First-principles data

Compound  Symmetry  System  Functional  Total spin moment m_s of the cell [μ_B]  Maximum site-projected spin moment [μ_B]
diindium trisulfide (In2S3)  Pbam  S-site P (P_S) (site 2 of 3), 1 in 24  rVV10  1  0.398